First-principles data

- monoclinic In₃TiSn₂O₆ (space group C2/m): HSE06 hybrid DFT (remark: doubtful) spin polarisation of the electronic states near the Fermi level -14.96 %
- monoclinic Ag₃Ni₃TeO₈ (space group C2/m), neutral Ni antisite on the Ag site (site 1 of 2), simulation box of 30 atoms: DFT (PBEsol) (remark: doubtful: the average over energy may be far from the value at the Fermi level itself, and can even change the other way) spin polarisation of the electronic states near the Fermi level 77.17 %
- trigonal ScAl₂Si₂ (space group P-3m1), Mn on the Sc site, Mn doping level: 16.7%: DFT (PBEsol) spin polarisation of the electronic states near the Fermi level -5.43 %, total spin moment ms of the cell 4.075 Bohr magnetons, largest local spin magnetic moment μ_spin 3.777 Bohr magnetons
- tetragonal VCr₂Mn₃ (space group P4/mmm), neutral Mn antisite on the vanadium site, simulation box of 24 atoms: r2SCAN meta-GGA (remark: doubtful) spin polarisation of the electronic states near the Fermi level 64.35 %, largest local spin magnetic moment μ_spin 2.841 Bohr magnetons
- orthorhombic MnPt₂Zn₈(001) surface (space group Immm), 10.5 Å slab: r2SCAN meta-GGA (remark: not the ground state; doubtful) spin polarisation of the electronic states near the Fermi level -26.00 %
- hexagonal Co₃GaGe₂ (space group P6/mmm), neutral O interstitial defect, simulation box of 36 atoms: EV93 (remark: doubtful) spin polarisation of the electronic states near the Fermi level -23.38 %, total spin moment ms of the cell 2.897 Bohr magnetons
- rhombohedral Ti₂Co₃Ni (space group R-3m), Ta on the Ti site, 1 out of 8: HSE06 hybrid DFT spin polarisation of the electronic states near the Fermi level -16.42 %, total spin moment ms of the cell 10.22 Bohr magnetons, largest local spin magnetic moment μ_spin 1.990 Bohr magnetons
- hexagonal VIrGa(10-10) surface (space group P-62m), 6.2 Å slab: r2SCAN meta-GGA spin polarisation of the electronic states near the Fermi level 20.93 %, largest local spin magnetic moment μ_spin 2.035 Bohr magnetons
- orthorhombic La₂PdCu₃Al₄ (space group C222), Fe on the Cu site (4-fold site), 1 out of 9: HSE06 hybrid DFT (remark: doubtful: the run may have ended in a false, metastable or unconverged electronic or spin state) spin polarisation of the electronic states near the Fermi level -0.37 %, total spin moment ms of the cell 0.182 Bohr magnetons
- Ru2Co2CuAl5 (space group P4/mmm), (101) surface, 11.6 Å film: r2SCAN meta-GGA (remark: doubtful) spin polarisation of the electronic states near the Fermi level -9.00 %
- MgRuNi2C (space group P4/mmm), Fe substituting for Ru, 1 in 6: r²SCAN+rVV10 spin polarisation of the electronic states near the Fermi level 7.95 %, total spin moment ms of the cell 1.393 Bohr magnetons, largest local spin magnetic moment μ_spin 2.181 Bohr magnetons
- tetragonal CoNi₂Cu₂Al₅(110) surface (space group P4mm), 8.2 Å slab: HSE06 hybrid DFT (remark: doubtful) spin polarisation of the electronic states near the Fermi level 9.59 %
- rhombohedral MnCo₄Ga₃ (space group R-3m), Al on the Ga site (14-fold site), 1 out of 12: r2SCAN meta-GGA (remark: doubtful: the average over energy may be far from the value at the Fermi level itself, and can even change the other way) spin polarisation of the electronic states near the Fermi level 17.12 %
- orthorhombic FeZn₂(001) surface (space group Cmcm), 4.2 Å slab: r2SCAN meta-GGA spin polarisation of the electronic states near the Fermi level -38.11 %, largest local spin magnetic moment μ_spin 3.072 Bohr magnetons
- Ni3CuS8 (space group R-3), Zn substituting for Ni, 1 in 6: DFT (PBEsol) spin polarisation of the electronic states near the Fermi level -0.61 %, total spin moment ms of the cell 0.181 Bohr magnetons, largest local spin magnetic moment μ_spin 0.239 Bohr magnetons
- triclinic Ir₃Co₄(010) surface (space group P-1), 10.4 Å slab: HSE06 hybrid DFT (remark: doubtful: the cells may be in different spin or electronic states, so their differences needn't come from the stated change) spin polarisation of the electronic states near the Fermi level -22.36 %, largest local spin magnetic moment μ_spin 2.392 Bohr magnetons
- cubic MgCe (space group Pm-3m): HISS (remark: doubtful) spin polarisation of the electronic states near the Fermi level 74.40 %, largest local spin magnetic moment μ_spin 0.400 Bohr magnetons [lab value: ordered moment = 1.85 μB (CsCl type, for Ce, 4.2 K)]
- cubic MnCo₂Sn (space group Fm-3m), Rh on the Co site, 1 out of 16: DFT (PBEsol) (remark: doubtful: the average over energy may be far from the value at the Fermi level itself, and can even change the other way) spin polarisation of the electronic states near the Fermi level 49.08 %
- hexagonal ruthenium triiodide (space group P6₃/mcm), Fe on the Ru site, 1 out of 6: r²SCAN+rVV10 spin polarisation of the electronic states near the Fermi level 19.12 %, total spin moment ms of the cell 2.026 Bohr magnetons, largest local spin magnetic moment μ_spin 3.743 Bohr magnetons
- Heusler FeCo₂Ge (space group Fm-3m), Pt on the Co site, 1 out of 16: SOGGA (remark: doubtful) spin polarisation of the electronic states near the Fermi level -67.14 %
- cubic Ba₂TiRuO₆ (space group Fm-3m): DFT (PBEsol) spin polarisation of the electronic states near the Fermi level -36.39 %, GH 105.5 GPa, VRH-averaged elastic modulus E 266.0 GPa, stiffness matrix element C11 326.4 GPa, stiffness matrix element C12 114.3 GPa, stiffness matrix element C44 105.2 GPa
- rhombohedral PtPd₃In₄ (space group R3), Co on the Pd site, 1 out of 12: HSE06 hybrid DFT spin polarisation of the electronic states near the Fermi level -3.74 %, total spin moment ms of the cell 1.978 Bohr magnetons, largest local spin magnetic moment μ_spin 1.975 Bohr magnetons
- orthorhombic V₃Co₁₃ (space group Amm2), neutral missing Co atom (site 7 of 7), simulation box of 32 atoms: WC (remark: doubtful: the average over energy may be far from the value at the Fermi level itself, and can even change the other way) spin polarisation of the electronic states near the Fermi level -29.21 %
- tetragonal YbFe₄Ge₂(001) surface (space group P4₂/mnm), 9.4 Å slab: DFT (PBEsol) spin polarisation of the electronic states near the Fermi level -42.15 %, largest local spin magnetic moment μ_spin 2.224 Bohr magnetons
- tetragonal MnGaGe(100) surface (space group I4/mmm), 7.8 Å slab: HSE12s (remark: doubtful) spin polarisation of the electronic states near the Fermi level -44.07 %
- hexagonal CoCu₃(11-20) surface (space group P-6m2), 7.5 Å slab: DFT (PBEsol) (remark: doubtful) spin polarisation of the electronic states near the Fermi level -44.29 %
- hexagonal TiVInC (space group P6₃mc), neutral missing In atom, simulation box of 32 atoms: r2SCAN meta-GGA spin polarisation of the electronic states near the Fermi level 11.14 %, largest local spin magnetic moment μ_spin 0.863 Bohr magnetons
- Hf2FeCu (space group P4/mmm), (110) surface, 6.6 Å film: r2SCAN meta-GGA spin polarisation of the electronic states near the Fermi level -12.93 %, largest local spin magnetic moment μ_spin 1.774 Bohr magnetons
- tetragonal Fe₅Pt₂Pd₂Ni(110) surface (space group P4mm), 5.6 Å slab: r2SCAN meta-GGA (remark: doubtful) spin polarisation of the electronic states near the Fermi level -57.02 %
- tetragonal uranium diantimonide (space group P4/nmm), P on the Sb site (5-fold site), 1 out of 16: r2SCAN meta-GGA spin polarisation of the electronic states near the Fermi level -2.54 %, largest local spin magnetic moment μ_spin 2.179 Bohr magnetons
- trigonal gadolinium(III) hydride, neutral Li interstitial defect, simulation box of 24 atoms: PBEsol+U (remark: doubtful) spin polarisation of the electronic states near the Fermi level 19.47 %
- orthorhombic Mn₆Ga₅Al(010) surface (space group Cmmm), 5.7 Å slab: r2SCAN meta-GGA (remark: doubtful) spin polarisation of the electronic states near the Fermi level -38.57 %